With r2SCAN+D4, we obtain for As3PO2S4 (space group P21/m) a V/N of 23 Å³/atom.